Simulation summary

| Compound | Space group | System | Functional | Mean surface energy [J/m²] | Mean tensile surface stress averaged over directions [N/m] |
|---|---|---|---|---|---|
| LaPdIn | P$\bar{6}$2m, #189 | (11$\bar{2}$1) face, terminated by PdIn over La and, on the other side, terminated by 2 Pd over 2 La | DFT-r2SCAN | 0.96 | 1.0 |
| TmCo3B2 | P6/mmm | (0001) surface, ending in TmB2 over 3 Co and, on the other side, ending in 3 Co over TmB2 | DFT-r2SCAN | 2.81 | 2.1 |
| NbFe$_4$Ru | F$\bar{4}$3m, #216 | (100) face, terminated by 2 Fe over Nb and, on the other side, terminated by Ru over 2 Fe | DFT-r2SCAN | 2.65 | 1.8 |
| LaMg$_4$Cu | P$\bar{6}$2m, #189 | (11$\bar{2}$0) face, terminated by Mg over 2 Mg and, on the other side, terminated by Mg over 2 La | DFT-r2SCAN | 0.91 | 0.6 |